[HSE06 on r2SCAN geometries] InGaZnO4 quenched into the amorphous state at 3 K ps⁻¹, O atom (bonded to 2 Ga and 2 Zn at 1.86 to 2.10 Å), undefected host, quenched structure no. 5 (remark: such values missed their lab check; a learned potential made the glass): quadrupole coupling C_Q of ¹⁷O = 3.58 MHz